First-principles data

| crystal | case | theory | remark | reaction energy ΔE_r (E_FS − E_IS) [eV] |
|---|---|---|---|---|
| regular Hf-O bond near the interface of HfO2 on Si(001) | 1.7 Å into the amorphous HfO2 from interface 1, the upper (001) face of Si against HfO2, total charge 0, reaction: among the atoms of Hf-O + H2, a step that breaks Si-O and H-H and forms Si-H, O-Hf and O-H | HISS | one path at one site in one model; an end point may not be fully relaxed; the path dips below its start; not checked against measurements | 1.29 |
| a Si dangling bond (backed by two Ge and one Si) near the interface of HfO2/SiO2 on Si0.75Ge0.25(001) strained to Si | 0.6 Å into the Si0.75Ge0.25 from interface 4, the lower (001) face of Si0.75Ge0.25 against SiO2, total charge 0, reaction: Si-H + NH3 → Si-NH2 + H2 | hybrid DFT (HSE06) | one path at one site in one model; the bonds that change differ from those named; an end point may not be fully relaxed; the path dips below its end; not checked against measurements | 0.16 |
| a Si dangling bond (backed by three O) near the interface of SiO2 on Si(001) (model 3) | 3.6 Å into the amorphous SiO2 from interface 2, total charge 0, reaction: Si-H + HF → Si-F + H2 | RPBE | one path at one site in one model; not checked against measurements | -0.86 |
| an N dangling bond (backed by two Ga and one Al) near the interface of Si3N4 on the polar faces of Al0.25Ga0.75N | 1.0 Å into the Al0.25Ga0.75N from interface 2, the N face, (000-1), of Al0.25Ga0.75N against Si3N4, total charge +1, reaction: N-H + H on an anion → bare N + H2 | HISS | one path at one site in one model; the bonds that change differ from those named; the end was held apart, and is no minimum; the H2 is bound to the site; the path dips below its start; a lower spin state wasn't relaxed; not checked against measurements | 5.09 |
| normal In-O bond near the interface of a-Al2O3 on a-InGaZnO4 | 3.3 Å into the amorphous InGaZnO4 from interface 2, total charge 0, reaction: In-O + HF → In-F + H-O | RPBE | one path at one site in one model; the start was held apart, and is no minimum; the start is hardly a minimum; the path dips below its start; not checked against measurements | -0.66 |
| regular O atom near the a-HfO2/a-In3GaZn2O8 interface | 1.6 Å into the amorphous In3GaZn2O8 from interface 2, total charge +1, reaction: O-H → H on another O, sought towards the channel's middle | HISS | one path at one site in one model; the reactants have a lower arrangement; the products have a lower arrangement; not checked against measurements | 0.33 |
| a Si dangling bond (backed by three Si) near the interface of Al2O3 on Si(001) | 0.9 Å into the Si from interface 1, the upper (001) face of Si against Al2O3, total charge 0, reaction: Si-H + H′2 → Si-H′ + HH′ | hybrid DFT (HSE06) | one path at one site in one model; this method missed its lab check | 0.00 |
| vacant O site near the junction of Si4O5N2 with the (001) surface of Si | 4.7 Å into the amorphous Si4O5N2 from interface 1, total charge 0, reaction: among the atoms of Si-Si + H2O, a step that breaks O-H and forms Si-H | RPBE | one path at one site in one model; may include a change elsewhere in the stack; not checked against measurements | -2.78 |
| V_O near the interface of orthorhombic Hf0.5Zr0.5O2 with its (100) face on amorphous SiO2 | 0.7 Å into the orthorhombic Hf0.5Zr0.5O2 from interface 1, total charge 0, reaction: the O vacancy + H2 → 2 H on its cations | hybrid DFT (HSE06) | one path at one site in one model; the start was held apart, and is no minimum; the H2 is bound to the site; not checked against measurements | -2.05 |
| Si dangling bond with two C back-bonds and one N back-bond near the nitridated SiO2/4H-SiC(11-20) interface | 0.6 Å into the 4H-SiC from interface 2, total charge 0, reaction: Si• + H2 → Si-H + H | LC-ωPBE | one path at one site in one model; the end was held apart, and is no minimum; the same calculation in HSE06 missed its lab check | 0.40 |
| normal In-O bond near the interface of a-Al2O3 on a-In3GaZn2O8 | 3.3 Å into the amorphous In3GaZn2O8 from interface 2, total charge 0, reaction: among the atoms of In-O + HF, a step that breaks Zn-O and O-H and forms Zn-O, Zn-O and O-H | RPBE | one path at one site in one model; not checked against measurements | -0.17 |
| near-interface Ge dangling bond with three Ge back-bonds at Al2O3/Ge(001) | 0.7 Å into the Ge from interface 1, the upper (001) face of Ge against Al2O3, total charge 0, reaction: among the atoms of Ge• + HF, a step that breaks Ge-Ge and O-H and forms Ge-H and Ge-O | DFT (r2SCAN) | one path at one site in one model; the end is hardly a minimum; not checked against measurements | 1.68 |